Relaxed structures from a DFT study of these cases:
- a Ga vacancy with added H near the interface of SiO2 on the polar faces of GaN
- a Ga vacancy near the interface of SiO2 on the polar faces of GaN

They can include metastable forms and reference structures, such as a clean host or a free molecule. Learned potentials proposed many of the starting structures, and made any amorphous part.

A periodic cell (Ga78H6N75O73Si33, net moment 1 μB), relaxed in r2SCAN:
265
Lattice="11.4786 0 0 -0.4415 11.4701 0 0.483 -0.349 25.1699" pbc="T T T"
N 2.292 8.858 0.428
N 8.45 7.212 0.504
N 4.584 11.121 0.595
N 9.371 4.191 0.69
N 6.239 4.89 0.736
N 3.212 5.743 0.708
N 0.107 6.489 0.706
N 5.401 8.021 0.677
N 1.878 0.469 0.842
N 0.998 3.477 0.839
N 10.701 9.572 0.818
N 7.712 10.364 0.836
N 10.305 1.198 0.898
N 7.188 1.934 0.888
N 4.099 2.73 0.957
Ga 10.244 7.745 1.246
Ga 4.062 9.356 1.21
Ga 3.708 0.89 1.345
Ga 8.005 5.44 1.256
Ga 1.868 7.072 1.256
Ga 7.188 8.558 1.317
Ga 1.019 10.097 1.315
Ga 6.747 0.123 1.378
Ga 8.967 2.441 1.43
Ga 2.751 4.003 1.425
Ga 11.111 4.748 1.354
Ga 4.987 6.212 1.362
Ga 0.554 1.712 1.495
Ga 5.869 3.193 1.513
Ga 9.446 10.899 1.485
N 8.05 5.501 3.243
N 1.883 7.057 3.238
N 10.239 7.784 3.234
N 4.078 9.326 3.209
N 6.737 0.13 3.336
N 3.667 0.897 3.326
N 11.134 4.731 3.313
N 4.973 6.263 3.304
N 7.176 8.544 3.271
N 1.01 10.076 3.276
N 0.57 1.685 3.415
N 8.94 2.445 3.382
N 5.855 3.197 3.426
N 2.752 3.982 3.357
N 9.408 10.854 3.407
Ga 3.197 5.776 3.927
Ga 0.106 6.531 3.897
Ga 8.495 7.265 3.922
Ga 5.396 8.061 3.909
Ga 2.339 8.824 3.932
Ga 10.729 9.547 3.941
Ga 1.9 0.384 3.96
Ga 10.276 1.177 4.02
Ga 7.177 1.908 4.003
Ga 4.071 2.687 3.995
Ga 0.987 3.481 3.991
Ga 9.363 4.247 3.958
Ga 6.307 5.001 3.962
Ga 7.624 10.327 3.954
Ga 4.531 11.083 3.961
N 1.883 0.385 5.912
N 7.162 1.924 5.94
N 4.066 2.702 5.946
N 0.984 3.466 5.924
N 9.357 4.25 5.912
N 6.299 5.004 5.907
N 3.207 5.765 5.87
N 0.109 6.526 5.871
N 8.492 7.275 5.884
N 5.407 8.057 5.888
N 2.343 8.83 5.891
N 10.73 9.558 5.895
N 7.622 10.332 5.906
N 4.536 11.09 5.921
N 10.273 1.166 5.967
Ga 3.642 0.896 6.549
Ga 8.927 2.456 6.535
Ga 11.135 4.735 6.526
Ga 4.969 6.28 6.514
Ga 1.892 7.042 6.491
Ga 10.252 7.793 6.533
Ga 7.165 8.55 6.527
Ga 9.398 10.821 6.542
Ga 6.744 0.134 6.557
Ga 0.583 1.674 6.56
Ga 5.846 3.224 6.551
Ga 2.738 4.001 6.551
Ga 8.039 5.514 6.587
Ga 4.106 9.311 6.633
Ga 1.003 10.081 6.567
N 4.917 6.038 8.436
N 1.904 7.04 8.42
N 6.759 0.153 8.514
N 3.625 0.93 8.498
N 0.593 1.668 8.519
N 8.913 2.456 8.466
N 5.836 3.231 8.505
N 2.696 4.013 8.498
N 11.127 4.713 8.473
N 10.242 7.793 8.494
N 7.383 8.616 8.451
N 0.977 10.096 8.539
N 9.418 10.817 8.496
N 8.023 5.505 8.562
N 4.052 9.382 8.557
Ga 10.26 1.176 9.017
Ga 0.145 6.517 9.001
Ga 7.159 1.949 9.135
Ga 4.035 2.739 9.065
Ga 9.367 4.215 9.134
Ga 2.321 8.797 9.108
Ga 4.534 11.139 9.093
Ga 1.899 0.39 9.211
Ga 0.959 3.454 9.186
Ga 3.166 5.782 9.195
Ga 8.498 7.258 9.231
Ga 10.726 9.543 9.207
Ga 7.651 10.375 9.186
Ga 6.283 4.975 9.274
N 10.229 1.178 10.896
N 0.226 6.511 10.867
N 3.983 2.752 10.954
N 7.127 1.946 11.084
N 9.352 4.203 11.074
N 3.228 5.761 11.115
N 2.364 8.78 11.056
N 7.739 10.359 11.128
N 4.546 11.148 11.081
N 0.895 3.422 11.213
N 8.511 7.262 11.199
N 1.926 0.395 11.275
N 6.217 4.942 11.274
Ga 4.149 9.306 11.269
N 10.792 9.481 11.253
Ga 11.104 4.837 11.611
N 5.497 8.04 11.633
Ga 6.788 0.146 11.708
Ga 3.746 1.023 11.717
Ga 0.434 1.562 11.707
Ga 8.92 2.41 11.672
Ga 5.717 3.096 11.737
Ga 10.362 7.591 11.678
Ga 9.544 10.905 11.689
Ga 2.71 3.985 11.8
Ga 8.019 5.44 11.794
Ga 1.898 7.006 11.788
Ga 1.116 10.019 11.908
Ga 4.899 6.202 12.027
Ga 7.332 8.629 11.954
O 10.635 6.041 13.064
O 10.959 0.332 13.195
O 4.895 2.046 13.213
H 2.723 3.953 13.326
H 1.682 6.941 13.296
O 8.96 2.021 13.443
O 6.679 -0.149 13.455
O 8.189 5.307 13.582
O 7.505 8.975 13.737
O 1.476 9.761 13.658
O 4.801 6.291 13.854
Si 9.837 0.954 14.269
Si 9.614 5.586 14.26
Si 7.101 10.39 14.437
Si 4.971 2.432 14.815
O 8.508 11.169 14.801
O 6.077 3.638 14.881
O 3.187 8.081 14.909
Si 2.398 9.495 14.938
O 10.153 4.264 14.99
O 3.55 10.652 14.967
Si 3.925 6.668 15.164
O 3.522 2.933 15.329
O 9.63 6.842 15.283
O 2.793 5.503 15.373
O 10.606 1.696 15.479
O 0.992 3.509 15.715
O 6.109 10.252 15.725
O 5.435 1.207 15.751
Si 10.904 3.217 15.96
Si 2.504 4.023 15.958
O 7.375 5.851 16.041
Si 4.739 11.087 15.985
Si 6.788 4.32 16.172
O 1.539 9.558 16.296
Si 8.526 6.953 16.447
O 4.783 6.794 16.573
O 7.916 3.303 16.716
O 8.189 8.528 16.669
O 10.504 9.876 16.86
O 5.632 4.446 17.309
O 10.359 3.354 17.497
O 2.661 4.084 17.543
Si 0.501 9.592 17.506
Si 9.026 9.656 17.497
O 4.232 10.81 17.495
O 8.116 10.98 17.692
Si 5.279 5.933 17.879
O 9.126 6.472 17.872
Si 8.826 3.207 18.065
O 0.526 8.169 18.302
O 0.922 10.795 18.528
O 6.612 6.433 18.701
O 8.575 1.823 18.843
Si 2.757 4.861 18.938
O 4.077 5.809 18.946
Si 4.877 -0.172 19.026
Si 8.012 0.319 19.004
O 9.377 9.194 19.017
O 8.364 4.368 19.107
Si 8.147 5.977 19.071
O 6.421 0.279 19.151
O 1.465 5.802 19.191
O 3.991 1.167 19.282
Si 0.999 7.3 19.59
O 2.894 3.662 19.992
O 4.027 10.053 20.007
Si 1.197 -0.139 20.058
O 2.278 8.044 20.238
O 1.644 1.4 20.284
Si 3.123 2.1 20.296
O 8.148 11.076 20.349
Si 9.435 10.106 20.365
O 8.611 6.632 20.463
O 10.695 11.109 20.474
O 11.244 7.132 20.651
Si 2.873 9.377 20.94
O 1.678 10.461 21.055
Si 9.786 7.369 21.302
O 9.5 8.955 21.484
O 3.957 2.187 21.673
O 5.352 0.034 22.323
O 3.246 8.936 22.466
Si 4.833 1.469 22.803
O 9.672 6.756 22.825
O 5.733 8.956 23.393
O 4.916 4.467 23.497
O 11.061 4.584 23.528
O 2.322 5.042 23.549
O 1.12 7.646 23.495
O 6.047 2.234 23.57
O 9.773 2.226 23.605
O 8.36 4.413 23.62
O 6.974 6.562 23.645
O 1.118 1.192 23.721
O 7.784 -0.246 23.794
O 4.275 6.908 23.789
O 8.318 8.637 23.821
Si 2.284 8.703 23.771
Ga 5.597 10.694 23.772
O 9.909 10.654 23.817
O 3.699 1.022 23.945
Ga 0.756 5.897 23.914
Si 8.528 7.052 23.933
O 1.629 10.199 23.866
Si 9.787 3.765 24.034
Ga 6.6 4.003 23.956
Ga 10.853 0.895 24.094
Si 3.772 5.381 24.079
Si 5.733 7.557 24.076
Si 8.442 10.171 24.235
Si 2.306 0.277 24.251
H 7.643 1.553 25.031
H 1.488 3.073 24.985
H 11.131 9.345 24.971
H 4.662 2.403 25.111
